DFT results

orthorhombic Co₂FeB (Pnma), +2.4% equibiaxial strain in (010) by BEEF-vdW => net magnetic moment μ 1.22 μB per atom
trigonal Al₂FeHf₄O (P3̄m1) by PBEsol => net magnetic moment μ 0.02 μB per atom
orthorhombic Au₅Mn (Pmmn), spin-polarized, FM by r2SCAN (remark: doubtful: two programs disagree under PBEsol) => n(193 nm) 1.395
tetragonal Rb₃CsS₂ (P4̄m2) by r2SCAN (remark: without LO-TO splitting) => highest optical phonon frequency at Γ 179 1/cm